Simulation summary

r²SCAN on r²SCAN+rVV10 geometries gives a surface Ru atom (bonded to 9 Ru, and to O and C of the adsorbate; level with the adsorbate-free surface's top heavy atom; one of 3 alike) beside intact adsorbed tricarbonyl(2,3-dimethylbutadiene)ruthenium on bare Ru(0001) (coverage 0.99 per nm²) (remark: at best metastable, as a reacted form is lower) a net Bader charge of the ruthenium atom in the ground state of 0.19 e and a final-state partial charge on Ru from Bader analysis, including the charge of the core hole of -0.12 e. r²SCAN on r²SCAN+rVV10 geometries predicts that a surface Ru atom (bonded to 6 Al and 4 Ru, and to N of the adsorbate; 0.2 Å above the adsorbate-free surface's top heavy atom) beside intact adsorbed NMe3 on bare (110) face of RuAl (surface concentration Γ = 1.00 nm⁻²) has a net Bader charge of the ruthenium atom in the ground state of -1.46 e and a final-state partial charge on Ru from Bader analysis, including the charge of the core hole of -1.33 e.